| compound | functional | remark | through-sheet diffusion barrier from the deepest site [eV] |
|---|---|---|---|
| one W atom on an ideal, vacancy-free hexagonal bilayer SiO₂ film (free-standing) | RPBE on r2SCAN+rVV10 geometries | not checked against measurements; the top is a crossing of two electronic states; a lower site may be missing; assumes that the spin changes freely | 2.73 |
| single Mn atom on S-deficient freestanding monolayer GaS, one S atom removed from the top surface | r2SCAN+rVV10 | not checked against measurements; leaving the opening costs more | 2.54 |